Simulation summary

Crystal & Space group & Case & Functional & Electron affinity [eV] \\
\hline
SrSnS$_2$ & P2$_1$/c & (010) surface plane, SrSnS termination above S, from the bulk band edges & r2SCAN+rVV10 & 2.35 \\
HfSi$_2$O$_6$ & C2/c & (11$\bar{1}$) surface plane, O termination above Si, from the bulk band edges & r2SCAN meta-GGA & 2.50 \\